Simulation summary

formula, system, method, remark, absolute IR intensity A per cell (E-field perpendicular to the surface) [km/mol]
bare Si(001) slab with the (2×1) reconstruction, "band of the Ge-Si stretch of SiH bonded to two Cl and Ge (mixed with the skeletal bend at SiH bonded to two Cl and Ge; one mode per cell) at the reacting site after the step SiH2Cl2(g) → SiHCl2* + H* (at neighbouring atoms of two dimers in one row (bare Ge and bare Ge)), in-plane cell area of 2.4 nm²", rev-vdW-DF2, not checked against measurements; the product may have lower forms, 0.1
α-cristobalite SiO2(101) slab bearing 4.9 single silanols (≡Si-OH) per square nanometer of surface, "band of the umbrella of CH3 bonded to O (2 modes per cell) at the reacting site after the step O-H* + SiPh(OMe)3 → O-SiPh(OMe)2* + MeOH, in-plane cell area of 1.6 nm²", r²SCAN+rVV10, not checked against measurements; the product may have lower forms, 0.5